First-principles data

[B2GP-PLYP-D3(BJ)//ωB97X-D3(BJ)] gas-phase ion-pair formation e⁻ + Mo(NMe2)3 → Mo(NMe2)2⁻ + NMe2⁺ (rearranged) + e⁻ (remark: not checked against measurements; spin-contaminated): reaction threshold energy from thermochemistry at 0 K = 8.58 eV
[B2GP-PLYP-D3(BJ)//ωB97X-D3(BJ)] gas-phase dissociative ionization e⁻ + CrCp(CO)(NO) → CrCp(NO) + CO⁺ + 2 e⁻ (remark: not checked against measurements; a ground state's spin is unsure; spin-contaminated): reaction threshold energy from thermochemistry at 0 K = 15.27 eV
[B2GP-PLYP-D3(BJ)//ωB97X-D3(BJ)] gas-phase dissociative ionization e⁻ + Sn(OH)(iPr-amd) → Sn(OH)⁺ + iPr-amd + 2 e⁻, iPr-amd: N,N'-diisopropylacetamidinato (remark: not checked against measurements): reaction threshold energy from thermochemistry at 0 K = 10.44 eV
[PBE0-D3(BJ)//ωB97X-D3(BJ)] gas-phase dissociative electron attachment e⁻ + W(CO)4(NMe3) → W(CO)4⁻ + NMe3 (remark: not checked against measurements): reaction threshold energy from thermochemistry at 0 K = -0.30 eV
[ωB97M-V//ωB97X-D3(BJ)] the gas-phase dissociative ionization e⁻ + Mn(SiH3)(CO)5 → Mn(CO)5 + SiH3⁺ + 2 e⁻ (remark: not checked against measurements): reaction threshold energy from thermochemistry at 0 K = 10.67 eV
[CCSD(T)//ωB97X-D3(BJ)] the gas-phase dissociative electron attachment e⁻ + GeMe2(NMe2) → GeMe(NMe2) + CH3⁻ (remark: not checked against measurements): reaction threshold energy from thermochemistry at 0 K = 1.38 eV
[r2SCAN-D4//ωB97X-D3(BJ)] gas-phase ion-pair formation e⁻ + HfF(NMe2)3 → HfF(NMe2)2⁻ + NMe2⁺ (rearranged) + e⁻ (remark: not checked against measurements): reaction threshold energy from thermochemistry at 0 K = 9.58 eV
[r2SCAN-D4//ωB97X-D3(BJ)] gas-phase dissociative ionization e⁻ + AsMe2(OSiMe3) → AsMe2 + OSiMe3⁺ (rearranged) + 2 e⁻ (remark: not checked against measurements): reaction threshold energy from thermochemistry at 0 K = 9.68 eV